{"formula": "H transfer to the surface (SiH₄* → SiH₃* + H*) on the Si-terminated (112) slab of tetragonal MoSi₂ with a preadsorbed Cl layer of 4.8 atoms nm⁻²", "case": "surface cell area 1.24 nm²", "xc": "optB88-vdW//rev-vdW-DF2", "remark": "the same calculation in rev-vdW-DF2 missed its lab check on clean surfaces' barriers; the saddle has no imaginary mode on a rigid slab", "activation barrier from the adsorbed reactant [eV]": 0.40, "energy of the transition state less that on the clean surface, both relative to the gas [eV]": -0.16}
{"formula": "reaction Mo(N(CH3)2)4(NH3)* → Mo(N(CH3)2)3(NH3)* + N(CH3)2* on Mo/N-terminated β-Mo2N(001)", "xc": "r2SCAN+rVV10//rev-vdW-DF2", "remark": "the same calculation in rev-vdW-DF2 missed its lab check; may include the slab's own magnetism; only an estimate, as no saddle converged", "activation barrier from the adsorbed reactant [eV]": 0.45}
{"formula": "reaction Rh(CH2CHCH2)* → Rh* + CH2CHCH2* on Al/Rh-terminated RhAl(110) precovered with 3.0 Cl per nm²", "case": "surface cell area 1.01 nm²", "xc": "RPBE//rev-vdW-DF2", "remark": "the layer rearranges into a higher form than its reference, and a lower one may exist; DFT didn't follow the whole path", "activation barrier from the adsorbed reactant [eV]": 1.23}
{"formula": "N₂H₄(ads) → 2 NH₂(ads) on Ir(211) with 12.8 preadsorbed F atoms per nm²", "case": "1.09 nm² cell", "xc": "optB88-vdW//rev-vdW-DF2", "remark": "the same calculation in rev-vdW-DF2 missed its lab check on clean surfaces' barriers; the layer rearranges into a higher form than its reference, and a lower one may exist", "activation barrier from the adsorbed reactant [eV]": 1.44, "reverse activation barrier from the separately adsorbed products [eV]": 1.43, "energy of the transition state less that on the clean surface, both relative to the gas [eV]": -0.28}